When the aqueous cleavage of the Si-H bond of Si(SiH3)3-H (a cluster model of silicon) by HO2⁻ (keeping its O-O bond) (with 3 extra explicit water molecules and 1 M etchant, via an associative route) is calculated with r²SCAN-D4/SMD//B3LYP-D4 (remark: this method missed its lab check; the change with temperature is unreliable), the log₁₀(k_TST/s⁻¹) per bond (80 °C, [etchant] = 1 M) is 2.2.
We ran r2SCAN meta-GGA on wurtzite-type GaN with lithium substituted on 8.33% and niobium on 8.33% of the cation sites (unstressed, one Ga40Li4Nb4N48 SQS, uniform polarity inversion across the flat-layer hexagonal state) (remark: the same calculation in r2SCAN+rVV10 missed its lab check; real films switch at far lower fields) and found that its intrinsic coercive field from the maximum slope of the switching path, forward is 26.6 MV/cm and its backward intrinsic coercive field (maximum-slope estimate from the switching path) is 26.2 MV/cm.